According to PBEsol, an indium-for-gallium substitution (InGa) in Y5Ru2Ga in Fmmm (1 in 4) has a DOS near EF (about ±0.4 eV) of 0.779 states/eV per atom. According to HSE06, a sulfur-for-phosphorus substitution (SP) in Ni5InP in P4/mmm (1 in 4) has a DOS near EF (about ±0.4 eV) of 0.223 states/eV per atom. At the r2SCAN+rVV10 level, a hafnium-for-niobium substitution (HfNb) in CuAu-type NbIr (1 in 16) shows a DOS near EF (about ±0.4 eV) of 0.776 states/eV per atom. According to PBEsol, LaY2Fe4Ni5 in C2 (remark: doubtful: the average over energy may be far from the value at the Fermi level itself, and can even change the other way) has a DOS near EF (about ±0.4 eV) of 1.018 states/eV per atom. Experiment gives MnAlGe (P4/nmm) an ordered moment of 1.7 μB (Cu2Sb type, for Mn, M(I) site). At the PBEsol level, Cu2Sb-type manganese aluminum germanide shows a DOS near EF (about ±0.4 eV) of 0.575 states/eV per atom, a spin polarization near the Fermi level of -34.42 % and a highest spin moment of any atom of 1.837 μ_B. According to HSE06, a neutral Cu-on-Te antisite in Cu3ZnTe4 in P-43m (32-atom cell) has a DOS near EF (about ±0.4 eV) of 0.524 states/eV per atom. According to r2SCAN+D3(BJ)-ATM+SOC, a niobium-for-hafnium substitution (NbHf) (8-fold site) in Hf5Sn3 in P6_3/mcm (1 in 20) has a DOS near EF (about ±0.4 eV) of 0.570 states/eV per atom. At the HSE06 level, S substituting for N (next to 6 Ti) in Ti2V2AlN3 in P63/mmc (5.56% S) (remark: doubtful: the cell isn't fully relaxed) shows a DOS near EF (about ±0.4 eV) of 0.379 states/eV per atom. At the r2SCAN level, a tellurium-for-chlorine substitution (TeCl) (site 1 of 2) in Cs2AgPbCl6 in I4/m (1 in 18) shows a DOS near EF (about ±0.4 eV) of 0.299 states/eV per atom. At the r2SCAN level, SrCaRhAgN in Pmmm shows a DOS near EF (about ±0.4 eV) of 0.369 states/eV per atom, an arithmetic mean of the Voigt and Reuss shear moduli of 37.67 GPa, a Young's modulus E in the Hill approximation of 96.68 GPa, an alloy formation enthalpy from the P4/mmm parent compounds Ca2RhAgN and Sr2RhAgN of 16.35 meV per atom, a Voigt-Reuss-Hill Poisson ratio ν_VRH of 0.283 and an aggregate compressional wave velocity VP of 4.695 km s⁻¹. At the mBEEF level, a neutral vacancy on the sulfur sublattice (VS) (next to 3 Ta) in Hf2TaS2Se4 in P3m1 (36-atom cell) shows a DOS near EF (about ±0.4 eV) of 0.221 states/eV per atom. According to v2-sregTM, CuO (copper(II) oxide) in P4_2/mmc has a DOS near EF (about ±0.4 eV) of 0.572 states/eV per atom. At the HISS level, a gadolinium-for-lanthanum substitution (GdLa) in LaIrAl3 in I4mm (1 in 5) shows a DOS near EF (about ±0.4 eV) of 0.465 states/eV per atom, a spin polarization near the Fermi level of 0.66 %, a total magnetic moment per cell of 7.364 μ_B and a highest spin moment of any atom of 7.156 μ_B. According to HISS, MnFeB8 in P2/m has a DOS near EF (about ±0.4 eV) of 0.091 states/eV per atom, a spin polarization near the Fermi level of -34.91 %, a highest spin moment of any atom of 0.874 μ_B and an alloy formation enthalpy from the Pnnm parent compounds MnB4 and FeB4 of -5.632 meV per atom. At the r2SCAN+SOC level, a platinum-for-silver substitution (PtAg) (site 1 of 3) in Ag5In3 in Cmmm (1 in 20) shows a DOS near EF (about ±0.4 eV) of 0.309 states/eV per atom. At the r2SCAN+SOC level, CaPtSb in Pnma shows a DOS near EF (about ±0.4 eV) of 0.368 states/eV per atom.